DFT results

Y4AsS2 (space group C2/m)
functional: r2SCAN
λ at the reflectance dip: 440 nm
minimum reflectance of the dip: 30 %